Computed values

[GW (G0W0 from r²SCAN)] BaCaMgBi2 (#36): calculated band-gap energy = 0.9 eV
[DFT-r2SCAN] Ag2CuSnS4 (#82): density of states at the Fermi level = 0.65 per eV per atom
[r²SCAN+U shifted to the HSE06 gap] TlFe(AsO4)2 (#119): energy at which direct absorption first reaches 1 per micrometre = 3.63 eV, calculated onset–gap separation (E_onset − E_gap) = 0.20 eV, energy at which direct absorption first reaches 10 per micrometre = 3.81 eV, direct absorption coefficient at 589 nm = 0.00 per μm, theoretical maximum power conversion efficiency of a 0.5 μm thick solar cell from direct absorption = 0.8 %
[r²SCAN+U] NiGeAsO6 (#163): per-atom electron population of the occupied As(4s) states = 0.7, occupied As 4s band centre relative to E_F = -9.77 eV, per-atom electron population of the occupied As(4p) states = 1.1, occupied As 4p band centre relative to E_F = -5.71 eV, per-atom electron population of the occupied O(2p) states = 4.9, occupied O 2p band centre relative to E_F = -3.13 eV
[DFT-r2SCAN] La3RuRh (#14): per-atom electron population of the occupied Rh(4d) states = 8.4, occupied Rh 4d band centre relative to E_F = -2.28 eV
[r²SCAN+rVV10 shifted to the HSE06 gap] CsKSiOSe2 (#2): RI at 589 nm (vibration direction 41° from a) = 1.84, n(589 nm) at 47° from c = 1.89, RI at 589 nm (vibration direction 42° from b) = 2.09
[DFT-r2SCAN] LaAg3Al (#107): per-atom electron population of the occupied Al(3p) states = 2.5, occupied Al 3p band centre relative to E_F = -2.46 eV
[r²SCAN+rVV10 shifted to the HSE06 gap] TlMnScTe3 (#63): calculated onset–gap separation (E_onset − E_gap) = 0.25 eV, energy at which direct absorption first reaches 10 per micrometre = 2.16 eV, direct absorption coefficient at 589 nm = 7.2 per μm, theoretical maximum power conversion efficiency of a 0.5 μm thick solar cell from direct absorption = 21.4 %